Computed values

Within r2SCAN, Ti$_4$GaGe (P$\bar{6}$m2) is found to have a shear modulus of 80 GPa and a Young's modulus of 200 GPa. Within r2SCAN, CsKSr$_2$Mg$_8$Al$_6$Si$_2$N$_{16}$ (P2/m) is found to have a shear modulus of 81 GPa and a Young's modulus of 200 GPa. OsIr$_2$ (Immm) was studied in r2SCAN, where its shear modulus equals 267 GPa and its Young's modulus equals 653 GPa. Within r2SCAN, Pd13Si2 (P-1) is found to have a shear modulus of 36 GPa and a Young's modulus of 102 GPa. Within r2SCAN+rVV10, NiCoTaTe2 (Pnma) is found to have a shear modulus of 27 GPa and a Young's modulus of 68 GPa. Within r2SCAN, InAlO$_3$ (P6$_3$mc) is found to have a shear modulus of 97 GPa and a Young's modulus of 253 GPa. Sc$_4$Te$_3$Se (Cmmm) was studied in r2SCAN, where its shear modulus equals 33 GPa and its Young's modulus equals 86 GPa. BaSrF$_4$ (P4/mmm) was studied in r2SCAN, where its shear modulus equals 30 GPa and its Young's modulus equals 78 GPa. BAsO3 (P213) was studied in r2SCAN, where its shear modulus equals 4 GPa and its Young's modulus equals 11 GPa. CsScPt3 (P-3m1) was studied in r2SCAN+rVV10, where its shear modulus equals 14 GPa and its Young's modulus equals 36 GPa. Within r2SCAN, Mg5Zn14AlO(OH)20F19 (P1) is found to have a shear modulus of 48 GPa and a Young's modulus of 126 GPa. Within r2SCAN+rVV10, AgCu$_2$SbS$_4$ (I$\bar{4}$2m) is found to have a shear modulus of 20 GPa and a Young's modulus of 56 GPa.